Calculations on the model's only N atom bonded to four Ta and one Hf in the electrode in a stack of TaN–monoclinic HfO2–TaN junction with all three layers (001)-oriented with PBEsol on r2SCAN geometries (remark: atoms' shifts narrowly missed their lab check; one small model of the interface; the stack has a lower, rebuilt form) yield an initial-state N 1s binding-energy shift (relative to the mean line inside the electrode) of -0.30 eV. With PBEsol on HSE06 geometries, we obtain for the model's only N atom bonded to two Al, one Ga and one H in the Al0.25Ga0.75N in a stack of SiO2 on the polar faces of Al0.25Ga0.75N (remark: atoms' shifts narrowly missed their lab check; one small model of the interface) an initial-state N 1s binding-energy shift (relative to the mean line inside the Al0.25Ga0.75N) of -0.12 eV.